Calculated properties

WNbC2 [R3m] by r²SCAN → average volume per atom 10.9 Å^3/atom